crystal, case, functional, rise of the TiF (at 120.88 fs) [Å]
initially clean TiN(100) surface with F added to a coverage of 5.6 × 10¹⁴ cm⁻², "recoil ejection of TiF from the surface, kick along the outward normal to the group TiF as a whole, which has 5 Ti-N bonds to the surface and whose Ti lies 1.79 Å below the highest atom, 0.71 nm² cell at 0 K, one trajectory after a recoil of 8.993 eV", r²SCAN molecular dynamics, 3.53